| crystal | space group | case | functional | perpendicular strain ε⊥ along the (10-10) normal [%] |
|---|---|---|---|---|
| rhombohedral Zn2Ga2O5 | R3m | under biaxial strain of -1.5% in the (10-10) plane | DFT-HSE06 | 1.767 |
| CdZnSeTe | R3m | -0.8% biaxial strain in the (10-10) plane | DFT-r2SCAN | 0.734 |
| rhombohedral Cd2Hg2ZnSe5 | R3m | under biaxial strain of -1.2% in the (10-10) plane | DFT-r2SCAN | 1.346 |
| rhombohedral Pb4SnSTe4 | R-3m | under biaxial strain of -1% in the (10-10) plane | DFT-HSE06 | 0.894 |
| rhombohedral In3Al2AsSb4 | R3m | under biaxial strain of -2% in the (10-10) plane | DFT-PBEsol | 1.625 |
| rhombohedral LiSnAs | R-3m | under biaxial strain of -1% in the (10-10) plane | DFT-r2SCAN | 0.586 |
| rhombohedral CdZn4S2Te3 | R3m | under biaxial strain of -1.6% in the (10-10) plane | DFT-HSE06 | 1.357 |
| rhombohedral Hg2Zn3S2Te3 | R3m | under biaxial strain of -0.5% in the (10-10) plane | DFT-r2SCAN | 0.522 |